With r2SCAN+rVV10, we obtain for HfMg2Br6 (space group P3m1) a ΔHf of -1.54 eV/atom.
With HSEsol, we obtain for LuLi3O3 (space group P21/c) a ΔHf of -2.59 eV/atom.
With PBEsol, we obtain for Au4Tl3Te3 (space group P21/m) a ΔHf of -0.12 eV/atom.
With r2SCAN+D4, we obtain for VLaON2 (space group Pma2) a ΔHf of -2.06 eV/atom.